formula & space group & case & functional & E$_{surf}$ [J/m^2] \\
\hline
ordered TaW$_{0.5}$Mo$_{0.5}$ & Immm & (010) face, 6.9 Å thick film & EAM (force field) & 2.2 \\